Simulation summary

H-passivated Si(111) surface with one H per top-layer Si, ordered monolayer of the alkene C4H8 (Si-H* + R-CH=CH2 → Si-CH2CH2R*, R = ethyl), 5.21 molecules per nm², 2 per cell | rev-vdW-DF2 (remark: not checked against measurements) | monolayer formation energy per molecule from the uncoated substrate and the vapor (negative values favorable): -1.29 eV | ΔE_rxn per unit area (vs uncoated surface + gas, negative if exothermic): -6.7 eV/nm²
hydroxylated m-HfO2(-111) with terminal and bridging OH coverages of 2.3 and 2.3 nm⁻², surface Hf atom (bonded to 6 O, and to Cl of the adsorbate; 1.6 Å below the adsorbate-free surface's top heavy atom; one of 2 alike) beside reacted SOCl2 (split into ClOS (on Hf and O) and Cl (on Hf)), coverage 0.76 per nm² | r2SCAN ΔSCF on r2SCAN+rVV10 geometries (remark: its lab check passed, but had no case like this; its calibration, in a metal, may not carry over; other products may be lower; less sure for a transition metal in a compound) | Hf 4f7/2 XPS binding energy referred to the vacuum level of the surface before adsorption and calibrated to a single measured peak: 21.52 eV
reaction RhO(EtCp)* → RhO* + (EtCp)* on Rh(111) | harmonic transition-state theory on RPBE//rev-vdW-DF2 (remark: DFT didn't follow the whole path) | log10(k_1/s⁻¹), forward step, T = 200 °C: -4.3 | log10(k_1/s⁻¹), forward step, T = 300 °C: -1.4 | log10(k_1/s⁻¹), forward step, T = 400 °C: 0.6 | log10 of the reverse reaction rate per site in s⁻¹ at unit coverages and 300 °C: 5.8
free-standing (10-10) film of 3 cation layers cut from hexagonal (P-3m1) La2O3, indexed on a 3.9 × 3.9 × 6.1 Å cell, bare | r2SCAN on r2SCAN+rVV10 geometries (remark: not checked against measurements) | surface energy γ (mean of both faces): 1.45 J/m^2 | energy relative to the bulk hexagonal (P-3m1) phase: 722.2 meV per cation | absolute vacuum-level difference between the two surfaces: 0.01 eV
V_O defect in amorphous In-Ga oxide, In/Ga = 1/5, 180-atom sample no. 3 | HSE06 (relaxed in HSE06) + transition-state theory with r2SCAN prefactors (remark: a learned potential made the glass; not checked against measurements; corrected for the glass's own relaxation) | log10 defect diffusivity (cm²/s), 100 °C, E_F at conduction band minimum, trapping at q = 0: -26.3 | log10 defect diffusivity (cm²/s), 200 °C, E_F at conduction band minimum, trapping at q = 0: -21.2 | log10 defect diffusivity (cm²/s), 300 °C, E_F at conduction band minimum, trapping at q = 0: -17.7 | log10 defect diffusivity (cm²/s), 400 °C, E_F at conduction band minimum, trapping at q = 0: -15.3
non-crystalline In–Ga–Zn oxide with [In]:[Ga]:[Zn] = 10:1:1, O atom (bonded to 3 In and 1 Zn; 3.79 Å from the defect) at an O vacancy (charge +2; the missing O was bonded to 2 In and 1 Zn; nearest metals In at 2.1 Å, Zn at 2.2 Å, In at 2.6 Å, In at 3.3 Å and In at 3.4 Å) | LAK on r2SCAN geometries (remark: such values missed their lab check; a learned potential made the glass) | electric quadrupole coupling constant C_Q of the O-17 nucleus: 2.17 MHz
aqueous etch step in which OH⁻ breaks the Si-O bond of the Sn-silicate cluster Si(OH)3-OSn(OH)3, 3 further explicit waters, etchant at 1 mol/L, associative path | r2SCAN-D4/SMD//B3LYP-D4 (remark: this method missed its lab check; the metal has fewer neighbors than in many solids, so may react far more easily than its film; the metal may hold too few waters; forms with a further bridge, which can be much lower, were left out) | ΔG‡(25 °C, largest rise from reactants or any earlier minimum): 87.8 kJ mol⁻¹ | log₁₀(k_TST/s⁻¹) per bond (25 °C, [etchant] = 1 M): -2.6
gaseous HfCl3(OPh), name: trichloro(phenoxo)hafnium | ωB97X-D3(BJ) | Hf(center)–Cl(ligand) distance: 2.333 Å | hafnium–oxygen distance: 1.888 Å | ∠Cl–Hf–Cl: 110 deg | angle Cl-Hf-O: 109 deg
amorphous InGaZnO4 generated with a cooling rate of 270 K/ps, Zn atom (bonded to 4 O; 3.94 Å from the defect) at an O vacancy (charge 0; the missing O was bonded to 1 In, 1 Ga and 2 Zn; nearest metals Ga at 1.7 Å, In at 1.8 Å, Zn at 2.5 Å, Zn at 2.6 Å and Ga at 3.4 Å) | HSE06 on r2SCAN geometries (remark: such values missed their lab check; a learned potential made the glass) | electric quadrupole interaction constant C_Q(⁶⁷Zn): -26.1 MHz
SiF3⁺ + SH dissociation channel of isolated SiF3(SH)⁺ | ωB97M-V//ωB97X-D3(BJ) (remark: not checked against measurements) | energy change on dissociation at 0 K: 2.56 eV
gas-phase reaction MnBr → Mn + Br | r2SCAN-D4//PBE0-D3(BJ) | bond dissociation enthalpy at 298 K: 342.5 kJ mol⁻¹
monoclinic ZrO2 [P21/c], Si on Zr's site, net spin 1 μB at charge +1 and 0 μB at charge 0, in a metastable form at charge 0 | r²SCAN (remark: it has rearranged away from the named sites; this method missed its lab check) | (+1/0) donor level above the valence band: 0.36 eV | donor ionization energy (+1/0): 3.80 eV
gaseous TiCl2(OH), name: dichloro(hydroxo)titanium | CCSD(T)//ωB97X-D3(BJ) (remark: not checked against measurements; a structure keeps a stray imaginary mode) | adiabatic electron affinity EA_ad: 1.28 eV | anion VDE: 1.77 eV
NbAs [I4_1md, No. 109], freestanding 0.59-nm-thick (001)-oriented thin film, 4 atomic layers, unlike faces with the top one Nb-terminated, with 8.3 Cl atoms/nm² adsorbed in an ordered layer on the top face, 300 K, current along the less conductive in-plane <100> axis | PBEsol + non-self-consistent spin-orbit coupling on rescaled r2SCAN geometries (remark: not checked against measurements) | Sharvin conductance per unit width: 2.16 G₀/nm | area-normalized ballistic conductance: 0.287 ×10¹⁵ S/m² | ballistic conductance per unit area relative to bulk: 6.18 | CRTA conductivity divided by the bulk value at identical τ: 2.91
reaction cymene* → cyclo[C(CH(CH2)(CH3))CHCHC(CH3)CHCH]* + H* on Ru(10-15), cymene: p-cymene | harmonic transition-state theory on rev-vdW-DF2 (remark: this method missed its lab check on barriers) | log10(k_1/s⁻¹), forward step, T = 200 °C: 9.8 | log10(k_1/s⁻¹), forward step, T = 300 °C: 10.4 | log10(k_1/s⁻¹), forward step, T = 400 °C: 10.8 | log10 of the reverse reaction rate per site in s⁻¹ at unit coverages and 300 °C: 5.8 | log₁₀ of the surface reaction probability per collision from the gas phase at 300 °C: 0.0
amorphous SiO2 film surface with an areal OH density of 4.1/nm², reaction O-[C6H12BO2]* + MoCl5 → O-MoCl4* + [C6H12BO2]Cl at a full inhibitor layer of pinacolborane (bound by HBpin + H* → BC6H12O2* + H2; 2.8 per nm²), less one molecule per cell,, 1.45 nm² cell, gas at 10 Pa | transition-state theory on rev-vdW-DF2//r2SCAN+rVV10 (remark: not checked against measurements; one patch of a glass that a learned potential made; the slab has a lower form; with estimated vibrations) | log10 of the net rate per site in s⁻¹ at 250 °C, ignoring competing reactions: -12.5 | log10 of the net rate per site in s⁻¹ at 400 °C, ignoring competing reactions: -9.9 | log10 of the net rate per site in s⁻¹ at 550 °C, ignoring competing reactions: -8.2